r²SCAN predicts that neutral Ti_Zr (site 1 of 2) in monoclinic Zr₂TiRuN₄ [No. 11] (simulation box of 32 atoms) has an average outward breathing displacement of the defect's nearest neighbours of -0.057 Å and a largest atomic shift in the host crystal of 0.201 Å. AM05 predicts that orthorhombic Y₂PdCuAl₄ (0 1 0) [No. 38] (4.2 Å thick) has a work function of 3.34 eV. HSE06+D3(BJ) gives Hf2PtS2TeSe3 [Cm] a theoretical E_g of 0.76 eV. HSE06 gives trigonal In₂GaPSb₂ (11-20) [No. 156] (6.5 Å thick) a theoretical E_g of 0.84 eV. r2SCAN+D3(BJ) gives trigonal TiTa₆Nb₂ (11-20) [No. 164] (9.2 Å thick) a surface formation energy of 2.86 J/m2. PBEsol predicts that Li substituting for Au (next to 6 Ga and 3 Sc) in ScAuGa [P31m] (1 in 9) has a substitution energy E_sub of 0.97 eV. r²SCAN predicts that rhombohedral LaOH (11-20) [No. 166] (4.0 Å thick) has a surface formation energy of 0.82 J/m2. r²SCAN gives a (10-10)-oriented film of Sc₃RuPt₂ (roughly 12 Å in thickness, a {211} face of the cubic parent, outermost platinum substituted with iridium) a theoretical E_g of 0.00 eV. HSE12s gives tetragonal LaIrSn₃ (1 0 0) [No. 107] (11.9 Å thick) an average DOS within approximately ±0.2 eV of the Fermi level of 0.314 states/eV per atom. r²SCAN gives tetragonal Sr₄Zn₈SnGeSi₆ [No. 121] an atomic volume of 19.9 Å³ per atom. r2SCAN+D3(BJ) gives a sheet of AgBrCl [P21/m] (1 layer) a ΔH_f of -0.43 eV atom⁻¹. PBEsol+DMFT predicts that tetragonal FePtCu₂ (1 0 0) [No. 119] (5.5 Å thick) has a largest local d moment surviving at long times in the paramagnet of 2.884 μB and a highest instantaneous on-site magnetic moment of the d electrons of 2.974 μB. DD-r2SCANH gives rhombohedral Li₇TaO₆ [No. 146] a theoretical widest DOS gap near the Fermi level E_F of 7.458 eV and a theoretical highest occupied to lowest unoccupied eigenvalue gap of 7.458 eV. PBEsol gives O_Cl in tetragonal Rb₂AgCuBr₄Cl₂ [No. 139] (1 of 8 replaced) an a-axis lattice constant of 7.328 Å, a cell parameter along the c axis of 10.05 Å, a mean distance between the dopant and its 2 nearest neighbours of 1.908 Å and a lattice volume change on a per-atom basis of -1.149 %. PBEsol predicts that cubic TaW₂Mo [No. 216] has an atomic volume of 16.0 Å³ per atom. ωB97X gives monoclinic ordered Si₀.₅Ge₀.₅S [No. 5] a theoretical E_g of 5.32 eV. PBEsol predicts that neutral Cᵢ in orthorhombic HfTa₂C₂ [No. 71] (simulation box of 35 atoms) has an average DOS within approximately ±0.4 eV of the Fermi level of 0.325 states/eV per atom. LDA gives UScS3 [Cmcm] an average DOS within approximately ±0.4 eV of the Fermi level of 1.426 states/eV per atom, a near-E_F spin polarization of 79.56 % and a highest spin magnetic moment among all atomic sites of 1.980 μB. r²SCAN gives Na_Sr in triclinic SrMg₂Bi₂ [No. 2] (1 of 5 replaced) an a-axis lattice constant of 4.689 Å, a lattice parameter b of 4.686 Å, a cell parameter along the c axis of 7.533 Å, a mean distance between the dopant and its 6 nearest neighbours of 3.584 Å and a lattice volume change on a per-atom basis of -1.433 %. MACE-MPA-0 (machine-learned potential) predicts that orthorhombic NiCu₃ (0 0 1) [No. 59] (8.6 Å thick) has a surface formation energy of 1.41 J/m2. r²SCAN gives tetragonal Fe₅AlSi₄ (1 0 1) [No. 123] (5.4 Å thick) a surface formation energy of 2.62 J/m2. HSE12 predicts that Fe_Co (site 1 of 2) in tavorite-type LiCoSO₄F (1 of 4 replaced) (remark: doubtful) has a theoretical widest DOS gap near the Fermi level E_F of 4.473 eV. WC gives orthorhombic MoPt₂Ge₃ (1 1 0) [No. 26] (10.1 Å thick) an average DOS within approximately ±0.2 eV of the Fermi level of 0.446 states/eV per atom. HSE06 predicts that tetragonal In₂SbBi (1 1 0) [No. 122] (7.0 Å thick) has an electron affinity χ of 4.07 eV. vdW-DF gives neutral Hfᵢ in tetragonal Li₂CaHfF₈ [No. 82] (simulation box of 24 atoms) a net μ_spin per cell of 2 μB. PBEsol+SOC predicts that tetragonal EuHBr [No. 129] has a highest spin magnetic moment among all atomic sites of 6.605 μB and a highest atom-resolved orbital moment m_L in absolute value of 0.107 μB. r²SCAN predicts that K substituting for Sr (next to 1 Au and 2 Pd) in Sr8Pd5Au [I-4] (1 in 16) (remark: doubtful) has a substitution energy E_sub of 0.99 eV. TASK predicts that neutral V_Sc (site 1 of 4) in monoclinic Sc₄In₂AlN₇ [No. 8] (simulation box of 42 atoms) (remark: doubtful: the moment doesn't fit the electron count, so bands are partly filled on this k-mesh) has a net μ_spin per cell of 2.695 μB and a highest spin magnetic moment among all atomic sites of 0.482 μB. HSE06 predicts that a neutral Ag vacancy (next to 4 Ag, 5 Hf and 1 Pd) in Hf2PdAg3 [P4mm] (24-atom cell) has an average DOS within approximately ±0.4 eV of the Fermi level of 0.346 states/eV per atom. HSE06 predicts that Fe_Ge in rhombohedral NiIn₂GeO₆ [No. 146] (1 of 4 replaced) (remark: doubtful: it includes the strain energy of another functional's geometry) has a substitution energy E_sub of 2.02 eV. LDA predicts that Tl_In in trigonal InSnVBr₆ [No. 149] (1 of 6 replaced) has a theoretical widest DOS gap near the Fermi level E_F of 0.762 eV and a theoretical highest occupied to lowest unoccupied eigenvalue gap of 0.000 eV. PBEsol gives tetragonal Pd₄Ag₅ (0 0 1) [No. 139] (6.0 Å thick) (remark: doubtful) an average DOS within approximately ±0.2 eV of the Fermi level of 0.643 states/eV per atom.